We ran DFT (r2SCAN) on a (001)-oriented surface of La11Ga20SbO48 (F222) and found that its surface energy is 1.3 J/m².
When FeB-type thorium monosilicide is calculated with DFT (r2SCAN), the shear modulus G is 37 GPa and the E-modulus is 98 GPa.
When a (20-1)-oriented surface of Zr5As2Te4 (C2/m) (slab: large) is calculated with RPBE, the adsorption energy of atomic hydrogen at the GGA-RPBE level is -0.13 eV.
We ran the study of adsorption in BEEF-vdW (on RPBE's structures) on a (100)-oriented surface of cubic tantalum carbide (slab: large) and found that its BEEF-vdW ensemble spread of the H* binding energy is 0.20 eV.
We ran DFT (r2SCAN) on SrAu2As4 (Fddd) and found that its calculated energy gap is 0.0 eV.
When WRu3 (P-6m2) is calculated with r²SCAN+rVV10, the bulk modulus B is 336 GPa.
When the (10-1) surface of YHf4N6 (C2/m) is calculated with DFT (r2SCAN), the work function Φ is 2.2 eV.
We ran DFT (r2SCAN) on a (112)-oriented surface of alpha-cristobalite silica and found that its surface energy is 1.7 J/m². As measured, SiO2 (amorphous, fused silica) has a mean surface energy of 0.3 J/m² (approximate, solid-vapour).
When YMg8Cu4 (I4/mmm) is calculated with r²SCAN+rVV10, the mass density is 3.77 g/cm3, the energy relative to the most stable decomposition products is 38 meV per atom, the cohesive energy Ec is 2.79 eV atom⁻¹ and the DOS at the Fermi level is 0.50 per eV per atom.
We ran DFT (r2SCAN) on Hf6Co23 (Fm-3m) and found that its mass density is 10.84 g/cm3, its energy relative to the most stable decomposition products is -26 meV per atom, its cohesive energy Ec is 5.28 eV atom⁻¹ and its DOS at the Fermi level is 0.69 per eV per atom.
When an Al_i center in sodium gallate (NaGaO2) (Pbca) is calculated with DFT (r2SCAN), the voltage on addition of one Al atom is -0.71 V, the volume change on inserting one Al atom is 24.3 Å^3 and the change in total magnetic moment of the cell on adding one Al atom is 0.00 μB.
When Li on Cd's site in Cd2SnSiAs4 (I-4) is calculated with the study of a defect (r²SCAN+rVV10, against HSE06's band edges), the energy of formation of the defect with the Fermi energy at the gap centre, in the growth limit that favours it is 0.35 eV and the ΔHf of the defect at EF = E_VBM + Eg/2 on its energetically preferred site, in its most favorable growth limit is 0.35 eV.
We ran DFT (r2SCAN) on AgHgPO4 (Fdd2) and found that its net magnetization is 0.0 μB per atom.
When a (211)-oriented surface of NbSi (Pnma) is calculated with DFT (r2SCAN), the work function Φ is 4.2 eV.
When La3BiO6 (C2/c) is calculated with hybrid DFT (HSE06), the atomic volume is 19 Å3/atom.
We ran DFT (r2SCAN) on LaNi4As2 (P4_2/mnm) and found that its atomic volume is 15 Å3/atom.